With r2SCAN+rVV10, we obtain for Ag2CdGeTeSe3 in Cm a heat of formation of -0.29 eV per atom.

Calculations on Mg9Zn2As4Te5 in R-3m with r2SCAN+rVV10 yield a heat of formation of -0.80 eV per atom.

Calculations on the (10-11) surface of Mo3Te4 in R-3 with DFT-r2SCAN yield a r2SCAN energy change on adsorption of H2 without dissociation of -0.45 eV.

With DFT-r2SCAN, we obtain for Ta5GeB2 in I4/mcm a heat of formation of -0.66 eV per atom.

Calculations on Ag2Ga2Te3Se (001) in C2 with r2SCAN+rVV10 yield an E_surf of 0.45 J/m2.

With r2SCAN+rVV10, we obtain for PtAg2 in C2/m a shear modulus μ of 46 GPa and a Young's modulus E of 126 GPa.

Calculations on Li7Ti16N24 in Pmmm with DFT-r2SCAN yield a shear modulus μ of 146 GPa and a Young's modulus E of 357 GPa.

With DFT-HSE06, we obtain for GeSi11C12 in P31m a calculated energy band gap of 3.06 eV.

Calculations on Ba23AgW7TcO48 in R3 with r2SCANh yield a heat of formation of -2.79 eV per atom.

With DFT-HSE06, we obtain for Na9Ba10AgTe10F10 in P-4 a calculated band gap including spin-orbit coupling of 3.10 eV.

With DFT-r2SCAN, we obtain for Y2Hf3Ge4 in Pnma an atomic volume of 20.5 Å3/atom.

With r2SCAN+U, we obtain for Mg3Co2O6 in C2/m a heat of formation of -2.11 eV per atom.

Calculations on Ni3Ga2Ge in P6_3/mmc with DFT-r2SCAN yield a ρ of 7.77 g/cm^3, an energy above the convex hull of competing phases of -11 meV per atom, an atomization energy per atom of 4.29 eV per atom and a density of states at the Fermi level of 0.51 per eV per atom.

Calculations on AgZnGaTe3 (100) in Cm with r2SCAN+rVV10 (remark: may be polar) yield an E_surf of 0.48 J/m2.

Calculations on Pt2CuAl in I4/mmm with r2SCAN+rVV10 yield a ρ of 14.65 g/cm^3, an energy above the convex hull of competing phases of -52 meV per atom, an atomization energy per atom of 5.78 eV per atom and a density of states at the Fermi level of 0.23 per eV per atom.

With r2SCAN+rVV10, we obtain for Al4SbAs3 in P6_3mc a ρ of 3.89 g/cm^3, an energy above the convex hull of competing phases of 27 meV per atom and an atomization energy per atom of 3.86 eV per atom.

With the study of adsorption in BEEF-vdW (on RPBE's structures), we obtain for Zn2Al (100) in I4/mmm (slab: large) a BEEF-vdW ensemble spread of the Cl* binding energy of 0.18 eV, a BEEF-vdW ensemble standard deviation of the OH adsorption energy of 0.25 eV and a standard deviation of E_ads(Cl) − E_ads(OH) over the BEEF-vdW ensemble of 0.15 eV.

Calculations on CuTiRuO6 in P42nm with DFT-r2SCAN yield a heat of formation of -1.65 eV per atom.

Calculations on Pd5B2 in P-3m1 with DFT-r2SCAN yield a magnetic moment per atom of 0.00 μB/atom.

With r2SCAN+rVV10, we obtain for KIr4GaAl2Ge in P4/nmm a ρ of 11.00 g/cm^3, an energy above the convex hull of competing phases of 41 meV per atom, an atomization energy per atom of 5.72 eV per atom and a density of states at the Fermi level of 0.23 per eV per atom.

Calculations on Ca26ThC27Se9 in P-6m2 with B3LYP yield a magnetic moment per atom of 0.00 μB/atom.

With DFT-r2SCAN, we obtain for YOsIr (01-15) in R-3m an E_surf of 2.21 J/m2.

With DFT-r2SCAN, we obtain for CaPaF6 in Fm-3m a heat of formation of -4.15 eV per atom.

Calculations on Pd5Pb2Ge in Pbam with DFT-r2SCAN yield a calculated energy band gap of 0.00 eV.